Computed values

monoclinic Ag4CuCd in C2/m, monoclinic by r²SCAN -> Cd-site bond length averaged over the 12 nearest neighbours 2.877 Å